Computed values

When Cd6S3Se2Te [P3m1] (-0.75% biaxial strain in the (0001) plane) is calculated with TASK, the theoretical Eg is 1.1 eV.